Computed values

| Compound | Space group | Functional | Remark | E_form [eV atom⁻¹] | experimental value |
|---|---|---|---|---|---|
| triclinic KSO4 | P-1 | HSE | doubtful: it relaxed to a cell whose proportions differ from the given one's by over 8% | -1.51 | formation enthalpy = -458.3 kcal/mol for K2S2O8 (triclinic) |
| trigonal barium osmium oxide BaOs2O6 | P-31m | r²SCAN | - | -1.58 | - |
| tetragonal cadmium mercury zinc sulfide CdHgZn2S4 | P-42m | PET-OMat-S+D3(BJ) (machine-learned potential) | - | -0.64 | - |
| Ta3VC2Si2 | Pm | HSE | - | -0.53 | - |
| tetragonal PdIn2 intermetallic | P4/nmm | HSE | doubtful: it includes the strain energy of another functional's geometry | -0.41 | - |
| cubic Nb2MoPt intermetallic | Fm-3m | TM | - | -0.21 | - |
| cubic zirconium copper sulfide ZrCu3S4 | P-43m | r2SCAN+SOC | - | -0.71 | - |
| monoclinic Au2AgZn intermetallic | C2/m | BEEF-vdW | - | -0.10 | - |
| tetragonal Nb2TiCN2 | I4/mmm | r²SCAN | - | -1.24 | - |
| orthorhombic In2Ga3As4Sb | Imm2 | r²SCAN | - | -0.35 | - |
| La4Ga2N | I4/mmm | PET-MAD-S 1.6 (machine-learned potential) | - | -0.80 | - |
| hexagonal indium oxide In2O | P63mc | GGA-PBEsol | - | -0.67 | - |